Calculated properties

With DFT (PBEsol), we obtain for intermetallic IrCo$_{2}$Al (space group Immm) (uniaxial [100] strain of -0.5%) (remark: doubtful: the average over energy may be far from the value at the Fermi level itself, and can even change the other way) a density of states within about 0.2 eV of the Fermi level of 1.042 states/eV per atom. Calculations on cadmium mercury sulfide (CdHgS$_{2}$) (space group P-4m2) with DFT (PBE) yield a shear modulus (Hill average) of 16.40 GPa, a Young's modulus (Hill average) of 44.41 GPa, an elastic constant C11 of 78.89 GPa, an elastic constant C12 of 29.43 GPa and an elastic constant C13 of 44.63 GPa.